Computed values

Crystal & Space group & Theory & Hole effective mass m$_{h}$* harmonically averaged over directions [m_0] \\
\hline
Be2LaYO5 & Cc & DFT (PBE) & 1.596 \\